Simulation summary

Compound & Symmetry & System & measured & Theory & Remark & Result \\
\hline
tetragonal LiSrO2 & P4/mmm & - & - & MACE-MPA-0 (machine-learned potential) & - & V/N 14 Å³/atom \\
rhombohedral perovskite AlLaO3 & - & - & band gap 5.6 eV (perovskite) & HISS & - & calculated band gap E_g 6.1 eV \\
monoclinic Fe3Co2 & C2/m & - & - & PBEsol & - & calculated band gap E_g 0.0 eV \\
cubic AlWTaTi & F-43m & - & - & r2SCAN & - & mean Fermi speed 1.803 10⁵ m/s; Voigt–Reuss–Hill shear modulus 68.99 GPa; Young's modulus E in the Hill approximation 184.6 GPa; second-order elastic constant C11 240.4 GPa; second-order elastic constant C12 164.9 GPa; second-order elastic constant C44 103.2 GPa \\
trigonal ZrKCsF6 & P312 & biaxial ε_∥ = -4.5%, (10-10) plane & - & HSE06 & - & calculated minimum direct energy gap 8.910 eV \\
tetragonal PbSi5C6 & P-4m2 & - & - & PET-OMat-S (machine-learned potential) & - & V/N 12 Å³/atom \\
tetragonal SnNi6Ta & P4/mmm & biaxial ε_∥ = +2%, (110) plane & - & r2SCAN & - & lowest q = 0 optical phonon frequency ν_opt (minus sign if imaginary) 107.3 cm-1 \\
orthorhombic NiS2 & Pnnm & using the NiSe2 cell parameters & - & PBEsol+DMFT & - & largest long-lived d-shell local moment in the paramagnetic state 0.657 μB; largest instantaneous d-shell moment m_inst 1.177 μB; m*/m_band 2.399 \\
La4AsPBr4 & C2/m & - & - & r2SCAN+D3(BJ) & - & ΔH_f -2.2 eV/atom \\
GaAl2As2Sb & Pm & - & - & r2SCAN & without LO-TO splitting & highest optical phonon frequency at Γ 365 cm-1 \\
tetragonal Co3Fe2Mn & P4/mmm & biaxial ε_∥ = -1.2%, (110) plane & - & TM & - & net magnetization 2.3 μB/atom \\
tetragonal NiPt2Mo & P4/mmm & - & - & r2SCAN & - & ΔH_f -0.1 eV/atom \\
orthorhombic Ga2Ag3Ca & Cmmm & - & - & HSE06 & without LO-TO splitting & highest optical phonon frequency at Γ 215 cm-1 \\
RbZn2BO3Cl2 & R32 & - & - & LMBJ & - & hole effective mass m_h* harmonically averaged over directions 2.512 m_e \\
tetragonal Sr4Sb2O & I4mm & uniaxial strain ∥ [001]: +2% & - & PBEsol & without LO-TO splitting & highest optical phonon frequency at Γ 292 cm-1 \\
TiPtSi & F-43m & at 8 GPa & - & PBEsol & without LO-TO splitting & highest optical phonon frequency at Γ 319 cm-1 \\
tetragonal CuAlCo3W & I4/mmm & - & - & HSE12s & doubtful: the cell isn't fully relaxed & net magnetization 0.9 μB/atom \\
tetragonal SnZnCu2S4 & I-42m & +3% [100] uniaxial strain, lateral dimensions fixed & - & HSE06 & - & calculated band gap E_g 1.0 eV \\
Bi2AlGaO6 & Cm & - & - & revPBE0 & doubtful: the cell and its end members may not have kept one structure & enthalpy of mixing ΔH_mix from the Cm end members BiGaO3 and BiAlO3 3.400 meV atom⁻¹ \\
monoclinic ReMo2SSe5 & Cm & (001) biaxial strain, ε_∥ = -2.4%, ε_⊥ = 0 & - & rVV10 & - & average DOS within approximately ±0.2 eV of the Fermi level 0.426 states/eV per atom; mean biaxial stress (tension positive) -4.462 GPa \\
trigonal PbBaSO6 & P312 & - & - & r2SCAN & - & calculated minimum direct energy gap 2.010 eV \\
ScGa4AlAs6 & P3m1 & on the lattice of ScGa4AlP6 & - & r2SCAN & - & lowest q = 0 optical phonon frequency ν_opt (minus sign if imaginary) -29.05 cm-1; average ε_∞ 9.940; long-wavelength refractive index n_∞ averaged over polarisation directions 3.153 \\
tetragonal NiPt2Co & P4/mmm & - & - & HSE06 & doubtful: the run may have ended in a false, metastable or unconverged electronic or spin state; without LO-TO splitting & highest optical phonon frequency at Γ 237 cm-1 \\
Ba2ZnCu & P4/mmm & on the lattice of Ba2AuCu & - & r2SCAN+D3(BJ) & doubtful & mean Fermi speed 3.790 10⁵ m/s \\